Simulation summary

compound, symmetry, case, functional, remark, volume [Å³/atom]
LaCoH6, R-3m, -, PET-OMat-S (machine-learned potential), -, 8.4
Cd4Bi2O, I4/mmm, -, PBEsol, -, 23.2
Ti2Ag2Cu2InAl, P-4m2, -, PET-OMat-S (machine-learned potential), -, 16.1
MgPb5SSe5, P2/m, +3% biaxial strain parallel to (001), r2SCAN, -, 28.4
BaIr2Cu, R3m, -2.4% biaxial strain parallel to (0001), PET-OMat-S (machine-learned potential), -, 22.4
VSe2, R3m, -, LDA, doubtful, 18.2
SnS2, R-3m, -, LDA, -, 22.1
CsGeFBr2, P21/m, -, HSE06, -, 32.3